crystal	case	method	Bi–O(ligand) distance [Å]	Bi–O_OH distance [Å]	minimum Bi–O(H2O) bond distance [Å]	maximum Bi–O distance to coordinated water [Å]
[Bi(H₃SiO₄)(OH)(H₂O)₅]⁺ cation in water	distorted pentagonal bipyramidal, singlet, ligand bound by 1 O, protonated at O ×3; ligand, in any protonation state: silicate	B3LYP-D4/C-PCM with no outer waters	2.202	2.147	2.505	2.878